| formula | space group | case | functional | remark | result |
|---|---|---|---|---|---|
| ordered Mo0.5W0.5Co2 | F-43m, #216 | - | DFT (PBEsol) | - | volume 11.6 Å³ per atom |
| InSbSe3 | - | sheet, lattice parameters set to BiSbSe3 values | MS2 | doubtful | electron affinity 4.72 eV |